Calculated properties

compound	symmetry	system	functional	remark	result
AgPSe	Pnma	(100) surface, 12.3 Å film	MS-PBEl	-	electronic density of states near the Fermi level (within about 0.2 eV) 0.138 states/eV per atom
Bi2NTi6 (0001) surface	P-3m1, #164	film thickness 9.6 Å	r2SCAN+rVV10+SOC	-	electronic density of states near the Fermi level (within about 0.2 eV) 1.151 states/eV per atom
Ba3FeN3	P63/m	O substituting for N, 1 in 12	BLYP	-	electronic density of states near the Fermi level (within about 0.4 eV) 0.370 states/eV per atom; spin polarization ratio near the Fermi energy 3.35 %; total spin magnetic moment of the cell 0.699 μ_B; largest atomic spin magnetic moment 1.454 μ_B
LaPdTl	P31m	neutral N interstitial, 27-atom cell	HSE06	-	electronic density of states near the Fermi level (within about 0.4 eV) 0.539 states/eV per atom
F6MoNa (001) surface	Fm-3m, #225	film thickness 4.2 Å	HSE03	doubtful: this k-mesh is coarse for a metal	ionization potential (IP) 7.07 eV
AlCu4In3O8	C2/m, #12	neutral copper vacancy defect (2-fold site), 32 atoms per supercell, pure elements as reference	r2SCAN	-	formation energy E_f 1.28 eV
BiO3Sc (001) surface	P21/c, #14	film thickness 3.8 Å	TM	-	ionization potential (IP) 5.88 eV
Sc5SeS5	C2/m	(100) surface, 16.4 Å film	PBEsol	-	electronic density of states near the Fermi level (within about 0.2 eV) 0.401 states/eV per atom